formula & theory & remark & rate constant k(25 °C) per path for descent of the step by hopping [s⁻¹] & rate constant k(100 °C) per path for descent of the step by hopping [s⁻¹] & rate constant k(250 °C) per path for descent of the step by hopping [s⁻¹] & rate constant k(400 °C) per path for descent of the step by hopping [s⁻¹] \\
\hline
Ta monomer at an A step (square microfacet) on Os(0001) & transition-state theory on RPBE with r2SCAN+rVV10's prefactor & the same calculation in r2SCAN+rVV10 missed its lab check on barriers & 1e-07 & 0.00083 & 23 & 6600 \\